- the reaction MoCl5* + Si* → MoCl4* + SiCl* on Si-terminated Mo5Si3(110): rev-vdW-DF2 (remark: this method puts whole depositions too far uphill; a bond is so stretched that an adsorbate may be little more than its pieces) ΔrE for separately adsorbed species -0.99 eV
- gas-phase dissociative electron attachment e⁻ + Ta(NEt)F3 → TaF3⁻ + NEt: PBE0-D3(BJ)//ωB97X-D3(BJ) (remark: not checked against measurements) thermodynamic threshold (T = 0 K) 5.05 eV
- electron-induced dipolar dissociation of gaseous NbO(NH2)2 into O⁻ and Nb(NH2)2⁺: PBE0-D3(BJ)//ωB97X-D3(BJ) (remark: not checked against measurements) thermodynamic threshold (T = 0 K) 12.55 eV
- C impurity at the Σ9 (114)[1-10] symmetric tilt grain boundary in face-centered cubic Ir, one solute per 1.25 nm² of boundary area: DFT-r2SCAN (remark: not checked against measurements; the parted cell's thin grains changed as it relaxed) surface segregation energy from an interstitial site in bulk Ir, solute at its most stable site on either fracture surface (negative if bound) -2.62 eV
- titanium disilicide (No. 70), Li_Si: PBEsol on r2SCAN geometries (remark: not checked against measurements) Li impurity formation energy, referenced to bulk Li and bulk Si 1.84 eV
- clean TiN(100), surface Ti atom (bonded to 5 N, and to F of the adsorbate; 0.1 Å above the adsorbate-free surface's top heavy atom) beside reacted hexafluorobutadiene (split into C4F5 (on Ti) and F (on Ti)), adsorption density 0.86 nm⁻²: r2SCAN ΔSCF on r2SCAN+rVV10 geometries (remark: its lab check passed, but had no case like this; other products may be lower) XPS chemical shift of Ti 2p3/2 from the substrate component 0.92 eV, initial-state Ti 2p3/2 chemical shift referenced to the substrate signal 0.86 eV, Ti 2p3/2 XPS shift due to final-state effects, measured from the substrate's own peak 0.06 eV
- orthorhombic (Pca2_1) Hf0.5Zr0.5O2(001) ferroelectric capacitor with Ti-terminated TiN(111) electrodes at zero bias, cation-ordered alloy, 8 cation planes thick, rocksalt TiN coherently strained to the film, sharp interfaces, no domain walls, P with respect to cubic fluorite, oxygen excess of 1/6 per outermost cation at the upper interface, P toward that interface: RPBE on r2SCAN+rVV10 geometries (remark: the same calculation in HSE06 missed its lab check; sensitive to spin) electron barrier Φe at the interface with negative bound polarization charge 0.76 eV, φBn at the interface where P points from the film into the electrode 0.77 eV, hole barrier height for polarization directed away from the interface 3.38 eV, hole Schottky barrier height with polarization pointing toward the interface 3.37 eV
- amorphous In-Ga oxide (In:Ga = 3:1), H atom (of a hydroxyl; nearest O at 0.970 and 2.37 Å; its O has Ga at 1.92 Å (which has 3 O), In at 2.32 Å (6 O), In at 2.34 Å (6 O)) at an O vacancy holding two H (charge +2; as one H on metal and a hydroxyl; the missing O was bonded to 2 In and 2 Ga; nearest metals Ga at 2.0 Å, In at 2.2 Å, Ga at 2.2 Å, In at 2.7 Å and Ga at 3.4 Å): LAK on r2SCAN geometries (remark: such values missed their lab check, which had only other elements; a learned potential made the glass) ²H quadrupole coupling constant C_Q 0.289 MHz, quadrupolar asymmetry 0.04
- amorphous In-Ga-Zn oxide (In:Ga:Zn = 4:2:3), Zn atom (bonded to 4 O at 1.96 to 2.03 Å), defect-free, quenched sample 5: HSE06 on r2SCAN geometries (remark: such values missed their lab check; a learned potential made the glass) ⁶⁷Zn quadrupolar coupling constant C_Q -13.3 MHz
- NCCN* dissociation to CCN* + N* at the (111) surface of rhodium: rev-vdW-DF2 (remark: not checked against measurements) ΔrE for separately adsorbed species -1.03 eV
- all-amorphous Al2O3-on-In3GaZn2O8 stack, Al atom (bonded to 6 O at 1.84 to 2.02 Å; 1.2 Å into the amorphous Al2O3 from the interface) in a stack: PBEsol ΔSCF on HSE06 geometries (remark: atoms' shifts narrowly missed their lab check; one small model of the interface; the frozen core made Al's shifts 12% off in test molecules) Al 2p binding energy shift relative to the average inside the amorphous Al2O3 -0.36 eV, Al 2p BE shift due to initial-state effects, relative to the average BE inside the a-Al2O3 layer -0.21 eV, final-state term of ΔEB(Al 2p) relative to the mean line inside the a-Al2O3 -0.15 eV
- gaseous AsEt2⁻, singlet, anion of: diethylarsenic: ωB97X-D3(BJ) ZPE correction 3.536 eV
- zircon-type hafnium(IV) silicate, V_Si-V_O pair, charge -3, spin 1/2, about Cs symmetry, nucleus: O with 1 Si at 1.63 Å and 2 Hf at 2.19 Å, 2.19 Å from the atom with the most spin: DFT-HSE06 a_iso(¹⁷O) -14.7 MHz, anisotropic part b of the ¹⁷O hyperfine interaction (A∥ = a_iso + 2b) -2.15 MHz, ¹⁷O quadrupole coupling constant -3.44 MHz, η_EFG 0.73, net spin within the atom's Voronoi cell 0.076 electrons, PAW-sphere s spin population of the atom 0.001 electrons
- amorphous InGaZnO_x (In/Ga/Zn molar ratio 3/1/2), Zn atom (bonded to 4 O at 1.94 to 1.99 Å), defect-free quenched configuration #1: HSE06 on r2SCAN geometries (remark: such values missed their lab check; a learned potential made the glass) ⁶⁷Zn quadrupolar coupling constant C_Q 10.4 MHz
- polar orthorhombic (Pca21) Hf0.5Zr0.5O2 with Al on 6.25% of the cation sites and compensating vacancies on 1.56% of the O sites, (111) film, in-plane biaxial strain -1%, a single quasi-random Hf15Zr15Al2O63 configuration: r2SCAN+rVV10 mean Bader charge on Al atoms 2.59 e, mean Bader charge on Hf atoms 2.73 e, mean Bader charge on Zr atoms 2.68 e, mean Bader charge on O atoms -1.37 e
- TiO2 (rutile phase, 8-f.u. supercell, 4 Ti replaced with Hf), single quasirandom supercell with Cm symmetry at zero stress, a ≤ b along the ideal rutile axes: DFT-PBEsol (remark: not checked against measurements) lattice constant a 4.724 Å, unit-cell dimension b 4.724 Å, c-axis length 3.083 Å, V_cell/Z 34.40 Å³, largest deviation of α, β or γ from 90° 0.8 °